With DD-r²SCANH, we obtain for rhombohedral Y2GaInN4 (space group R3m) (+2.4% uniaxial strain along [11-20]) a computed band gap of 1.9 eV.
With HSE06, we obtain for monoclinic In2CdBa2O6 (space group C2/m) a computed band gap of 2.5 eV.
With HSE06, we obtain for tetragonal Au2IrCd3 (space group P4/mmm) (on the lattice of Mg3IrAu2) a computed band gap of 0.0 eV.
With LDA, we obtain for orthorhombic AgCuAu2Ba4As4 (space group Imm2) a computed band gap of 0.0 eV.
With SCAN, we obtain for triclinic Hg2Cd4S4TeSe (space group P1) a computed band gap of 0.4 eV.
Calculations on hexagonal RhLaP (space group P63/mmc) with HSE06 yield a computed band gap of 0.0 eV. As measured, RhLaP (I41md) has a band gap of 0 eV (a metal, no gap).
With N12-SX, we obtain for GaAlAsSb (space group R3m) a computed band gap of 0.2 eV.
With PBEsol, we obtain for orthorhombic RhPtB2 (space group F222) (remark: doubtful: it relaxed to a cell whose proportions differ from the given one's by over 8%) a computed band gap of 0.0 eV.
Calculations on orthorhombic W2Ti2CN3 (space group Pmm2) with HSE03 yield a computed band gap of 0.0 eV.
Calculations on orthorhombic C3S2 (space group Cmce) (at 1 GPa) with HSE06+D3 yield a computed band gap of 2.5 eV.
With MS0, we obtain for orthorhombic AgScSrS3 (space group Cmcm) a computed band gap of 1.8 eV.
With HSE06, we obtain for orthorhombic InKRbF5 (space group Pmmm) a computed band gap of 6.8 eV.
Calculations on orthorhombic Pd2Ta (space group Immm) (+2.4% biaxial strain in the (001) plane) with HSE06 yield a computed band gap of 0.0 eV.
With PBEsol, we obtain for monoclinic LiTe2S (space group Cm) a computed band gap of 0.0 eV.
With GW (G₀W₀@HSE06), we obtain for rhombohedral BaNa4Sb2 (space group R-3m) a computed band gap of 1.6 eV.
Calculations on NbVCu8 (space group Cmmm) with HSE06 yield a computed band gap of 0.0 eV.
Calculations on orthorhombic TiTaN2 (space group Pmn21) with HSE12s+SOC yield a computed band gap of 0.0 eV.
Calculations on trigonal ThNa2Sb2 (space group P-3m1) with DD-r²SCANH yield a computed band gap of 1.5 eV.
With HSE06, we obtain for tetragonal CdNaRbTe2 (space group I-4m2) a computed band gap of 1.9 eV.
Calculations on trigonal Pb3Zn3Se5Te (space group P3m1) (on the lattice of Zn3Hg3Se5Te) with r²SCAN0 yield a computed band gap of 1.6 eV.
Calculations on monoclinic InAgTe2O8 (space group C2/m) with HSE06 yield a computed band gap of 2.0 eV.
With AM05, we obtain for Mg2HfTiO6 (space group R3) a computed band gap of 3.8 eV.
Calculations on rhombohedral Ge2MnSe4 (space group R-3m) (at 2 GPa) with PBEsol+DMFT yield a computed band gap of 0.0 eV.
With HISS, we obtain for 3C-SiC (+1.5% biaxial strain in the (111) plane) a computed band gap of 2.7 eV. In experiments on unstrained SiC (3C, F-43m), the band gap is 2.36 eV (300 K).